Calculated properties

Crystal  System  Functional  Remark  Total electron-impact ionization cross section at 70 eV [Å²]  Total electron-impact ionization cross section at 100 eV [Å²]  Total electron-impact ionization cross section at 200 eV [Å²]  Total electron-impact ionization cross section at 500 eV [Å²]  Total electron-impact ionization cross section at 1000 eV [Å²]
gaseous GaCpMe2  name: (cyclopentadienyl)dimethylgallium  binary-encounter-Bethe (BEB) theory on G0W0 levels//ωB97X-D3(BJ)  not checked against measurements  22.3  21.5  17.1  10.2  6.24
gaseous P(tBu)Cl2  name: (tert-butyl)dichlorophosphine  binary-encounter-Bethe (BEB) theory on G0W0 levels//ωB97X-D3(BJ)  not checked against measurements  22.0  21.0  16.3  9.31  5.59
gaseous Zn(OEt)2  name: diethoxozinc  binary-encounter-Bethe (BEB) theory on G0W0 levels//ωB97X-D3(BJ)  not checked against measurements  17.6  17.7  15.0  9.40  5.90
gaseous RuH3  name: ruthenium trihydride  binary-encounter-Bethe (BEB) theory on G0W0 levels//ωB97X-D3(BJ)  not checked against measurements  8.26  7.95  6.30  3.72  2.26
gaseous Pd(CO)  name: carbonylpalladium  binary-encounter-Bethe (BEB) theory on G0W0 levels//ωB97X-D3(BJ)  not checked against measurements  10.4  10.3  8.63  5.33  3.30
gaseous PBr  name: phosphorus monobromide  binary-encounter-Bethe (BEB) theory on G0W0 levels//ωB97X-D3(BJ)  not checked against measurements  8.08  7.44  5.44  2.99  1.76
gaseous SeCl(OEt)  name: chloro(ethoxo)selenium  binary-encounter-Bethe (BEB) theory on G0W0 levels//ωB97X-D3(BJ)  not checked against measurements  15.0  14.5  11.4  6.62  3.99
gaseous TaFCl  name: chlorofluorotantalum  binary-encounter-Bethe (BEB) theory on G0W0 levels//ωB97X-D3(BJ)  not checked against measurements; a ground state's spin is unsure  9.97  9.67  7.72  4.58  2.80
gaseous NbF4  name: niobium tetrafluoride  binary-encounter-Bethe (BEB) theory on G0W0 levels//ωB97X-D3(BJ)  not checked against measurements  8.22  8.80  8.07  5.34  3.40
gaseous HfCl3  name: hafnium trichloride  binary-encounter-Bethe (BEB) theory on G0W0 levels//ωB97X-D3(BJ)  not checked against measurements  14.5  13.8  10.6  6.08  3.64
gaseous WCl5(OMe2)  name: pentachloro(dimethyl ether)tungsten  binary-encounter-Bethe (BEB) theory on G0W0 levels//ωB97X-D3(BJ)  not checked against measurements  30.6  29.4  22.9  13.3  7.99
gaseous Ti(vinyl)(NMe2)3  name: tris(dimethylamido)(vinyl)titanium  binary-encounter-Bethe (BEB) theory on G0W0 levels//ωB97X-D3(BJ)  not checked against measurements  36.6  35.4  28.0  16.4  9.91